Formula  Symmetry  Case  Theory  Remark  Result
Hg2Mg3S4Se  R3m  [11-20], [0001] shear strain component = +3%  r2SCAN  -  mean distance to the nearest neighbour 2.487 Å; shortest distance from Mg to its first shell of neighbours 2.442 Å; longest distance from Mg to its first shell of neighbours 2.543 Å
MgPbSSe  R3m  uniaxial [0001] strain of -2.4%  PBEsol  -  volume 22.7 Å³ per atom
PuSi3  P4/mmm  -  LDA  -  net magnetic moment 0.00 μB per atom
Ba4Cu2Au  P-1  chemically ordered, P-1  r²SCAN+D4  doubtful: it includes the strain energy of another functional's geometry  energy relative to the C2/m order -15.43 meV/atom